[HSE06 + Boltzmann transport with a constant mean free path] IrTaSi (space group Pnma, no. 62), r2SCAN-relaxed structure, b < a < c (remark: the same calculation in r2SCAN missed its lab check; a component's sign depends on the scattering that is assumed): low-field ordinary Hall constant at 295 K for a field applied along the a direction (positive if hole-like) = -2.91 ×10⁻¹⁰ m³/C, ordinary Hall effect (OHE) coefficient in a weak b-axis magnetic field at 295 K (negative for electrons) = 4.97 ×10⁻¹⁰ m³/C, ordinary part of the weak-field Hall coefficient at 295 K for H//c (R_H < 0 if electron-like) = -13.2 ×10⁻¹⁰ m³/C, orientationally averaged weak-field ordinary Hall coefficient at 295 K = -3.70 ×10⁻¹⁰ m³/C
[r2SCAN + SOC + Boltzmann transport with a constant relaxation time] Nb₇As₄ (space group C2/m, no. 12), r2SCAN-relaxed structure, b < c < a (remark: the same calculation in r2SCAN missed its lab check on Hall coefficients for a constant mean free path; a component's sign depends on the scattering that is assumed): orientationally averaged weak-field ordinary Hall coefficient at 295 K = -2.79 ×10⁻¹⁰ m³/C
[LAK + Boltzmann transport with a constant mean free path] CuHf₄P (space group P4/mcc, no. 124), crystal structure from r2SCAN (remark: the same calculation in r2SCAN missed its lab check): low-field ordinary Hall constant at 295 K for a field applied along the a direction (positive if hole-like) = 2.68 ×10⁻¹⁰ m³/C, ordinary part of the weak-field Hall coefficient at 295 K for H//c (R_H < 0 if electron-like) = 2.17 ×10⁻¹⁰ m³/C, orientationally averaged weak-field ordinary Hall coefficient at 295 K = 2.51 ×10⁻¹⁰ m³/C
[HSE06 + Boltzmann transport with a constant mean free path] Heusler YAu2In (space group Fm-3m), r2SCAN structure (remark: the same calculation in r2SCAN missed its lab check; the mean Hall coefficient's sign depends on the scattering that is assumed): weak-field ordinary Hall coefficient at 295 K = 1.37 ×10⁻¹⁰ m³/C
[r2SCAN + SOC + Boltzmann transport with a constant relaxation time] ZrLiSe₂ (space group P-3m1, no. 164), crystal structure from r2SCAN (remark: the same calculation in r2SCAN missed its lab check on Hall coefficients for a constant mean free path; the lattice has imaginary phonons at 295 K in one or more functionals; so anisotropic that a polycrystal's value can lie far from the mean): low-field ordinary Hall constant at 295 K for a field applied along the a direction (positive if hole-like) = -0.247 ×10⁻¹⁰ m³/C, ordinary part of the weak-field Hall coefficient at 295 K for H//c (R_H < 0 if electron-like) = -2.71 ×10⁻¹⁰ m³/C, orientationally averaged weak-field ordinary Hall coefficient at 295 K = -1.07 ×10⁻¹⁰ m³/C
[r2SCAN + SOC + Boltzmann transport with a constant mean free path] La10Si8O3 (space group P6/mmm), r2SCAN structure (remark: the same calculation in r2SCAN missed its lab check): low-field ordinary Hall constant at 295 K for a field applied along the a direction (positive if hole-like) = 1.41 ×10⁻¹⁰ m³/C, ordinary part of the weak-field Hall coefficient at 295 K for H//c (R_H < 0 if electron-like) = -6.13 ×10⁻¹⁰ m³/C, orientationally averaged weak-field ordinary Hall coefficient at 295 K = -1.11 ×10⁻¹⁰ m³/C
[PBEsol + Boltzmann transport with a constant mean free path] RhLaGe₃ (space group I4mm, no. 107), crystal structure from r2SCAN (remark: the same calculation in r2SCAN missed its lab check): low-field ordinary Hall constant at 295 K for a field applied along the a direction (positive if hole-like) = 1.04 ×10⁻¹⁰ m³/C, ordinary part of the weak-field Hall coefficient at 295 K for H//c (R_H < 0 if electron-like) = 4.14 ×10⁻¹⁰ m³/C, orientationally averaged weak-field ordinary Hall coefficient at 295 K = 2.08 ×10⁻¹⁰ m³/C
[r2SCAN + SOC + Boltzmann transport with a constant mean free path] BaCu2P4 (space group Fddd), r2SCAN structure, axes a < b < c (remark: the same calculation in r2SCAN missed its lab check): low-field ordinary Hall constant at 295 K for a field applied along the a direction (positive if hole-like) = -7.82 ×10⁻¹⁰ m³/C, ordinary Hall effect (OHE) coefficient in a weak b-axis magnetic field at 295 K (negative for electrons) = 6.98 ×10⁻¹⁰ m³/C, ordinary part of the weak-field Hall coefficient at 295 K for H//c (R_H < 0 if electron-like) = 5.52 ×10⁻¹⁰ m³/C, orientationally averaged weak-field ordinary Hall coefficient at 295 K = 1.56 ×10⁻¹⁰ m³/C